At the BEEF-vdW on rev-vdW-DF2 geometries level, an ordered monolayer of the phosphonic acid C2H7O3P (R-PO(OH)2 → RPO3H* + ½ H2, R = ethyl) on bare Ni(111) substrate (surface density 3.85 molecules per nm², 1 in each cell) (remark: not checked against measurements; uncertain by about 0.2 μB) shows a spin moment change Δm_s of the FM slab on coating of 0.2 μB per molecule.
At the BEEF-vdW on rev-vdW-DF2 geometries level, an ordered monolayer of the phosphonic acid C12H11O3P (R-PO(OH)2 → RPO3H* + ½ H2, R = biphenyl-4-yl) on bare Co(0001) (4.76 molecules per nm², 2 per cell) (remark: not checked against measurements; uncertain by about 0.2 μB) shows a spin moment change Δm_s of the FM slab on coating of -0.1 μB per molecule.